Computed values

Formula; Symmetry; Method; Remark; Result
Co3NiFe4; Im-3m; DFT-r2SCAN; without LO-TO splitting; highest zone-center phonon frequency 310 cm-1
Ir3Cu; R-3m, No. 166; MACE-MPA-0 (machine-learned potential); -; lowest optical phonon at the zone centre (negative if imaginary) 73.57 cm⁻¹